Computed values

Task: estimate the rev-vdW-DF2 result for TiCuS3 [No. 11].
Answer: enthalpy of formation -0.8 eV atom⁻¹

Task: estimate the PBEsol+D3(BJ) result for Li2MgCl4 [Cmmm] (remark: doubtful: it includes the strain energy of another functional's geometry).
Answer: enthalpy of formation -2.0 eV atom⁻¹

Q: What does r²SCAN give for Cs3SO4F [No. 215]?
A: The enthalpy of formation is -2.2 eV atom⁻¹.

Task: estimate the LDA result for AgSbTe2 [Cmmm] (remark: doubtful: it includes the strain energy of another functional's geometry).
Answer: enthalpy of formation 0.0 eV atom⁻¹
Experimentally, AgSbTe2 (Fm-3m) has a formation enthalpy of -0.115 eV/atom (298 K, EMF).

Task: estimate the HSE result for Ba3SrPb2O6 [P-3m1].
Answer: enthalpy of formation -2.1 eV atom⁻¹

Task: estimate the GGA-PBEsol result for PtCu2Al3 [P4/mmm].
Answer: enthalpy of formation -0.5 eV atom⁻¹

Q: What does r²SCAN give for Al4CuNi2Pt [No. 99]?
A: The enthalpy of formation is -0.6 eV atom⁻¹.

Q: What does GGA-PBEsol give for CuMn5Pt6 [No. 12] (remark: not the ground state)?
A: The enthalpy of formation is -0.1 eV atom⁻¹.

Q: What does PET-OMat-S (machine-learned potential) give for InNi2 [No. 62]?
A: The enthalpy of formation is -0.1 eV atom⁻¹.

Task: estimate the TM result for Al4Ru5Ta [No. 123] (remark: doubtful: it includes the strain energy of another functional's geometry).
Answer: enthalpy of formation -0.6 eV atom⁻¹

Task: estimate the optPBE-vdW result for Pt3Co [No. 65] (remark: doubtful: it includes the strain energy of another functional's geometry).
Answer: enthalpy of formation 0.0 eV atom⁻¹

Q: What does GGA-PBEsol give for AlCo4Ni3 [No. 123]?
A: The enthalpy of formation is -0.1 eV atom⁻¹.